Computed values

crystal	space group	theory	volume per atom [Å³/atom]
CdZnO2	Cm	PBEsol	13.8